Compound & Space group & Theory & Plasma frequency [eV] & Fermi velocity v_F (rms) [×10⁵ m/s] & λ × ρ_0 [×10⁻¹⁶ Ω m²] & ω_p,min [eV] & Plasma frequency along the direction where it is highest [eV] & Resistivity × MFP along the best axis [×10⁻¹⁶ Ω m²] \\
\hline
TiTaSn4 & I4/mcm, tetragonal & DFT (r2SCAN) & 3.59 & 4.10 & 17.4 & 3.22 & 4.23 & 13.3 \\
Hf2Ru5B4 & Pbam, orthorhombic & DFT (r2SCAN) & 2.31 & 2.42 & 24.6 & 1.38 & 3.12 & 14.8 \\
CaY3Mg4 & P4/mmm & DFT (r2SCAN) & 3.23 & 4.12 & 21.0 & 3.06 & 3.55 & 17.7 \\
Sc2MnAlC & P4/mmm, tetragonal & DFT (r2SCAN) & 2.94 & 4.48 & 26.7 & 2.42 & 3.17 & 23.6 \\
HfFe3B2 & P6/mmm, hexagonal & DFT (r2SCAN) & 5.02 & 4.70 & 10.0 & 3.87 & 6.75 & 6.76 \\
MgHf3Ni8 & R3m, rhombohedral & DFT (r2SCAN) & 2.46 & 2.40 & 22.0 & 2.46 & 2.48 & 21.2 \\
Mg5PdAg4 & P4/mmm, tetragonal & DFT (r2SCAN) & 7.83 & 11.8 & 9.77 & 7.56 & 7.96 & 9.25 \\
V3CoRh2 & Cmmm, orthorhombic & DFT (r2SCAN) & 3.95 & 3.04 & 10.6 & 3.12 & 4.61 & 7.53 \\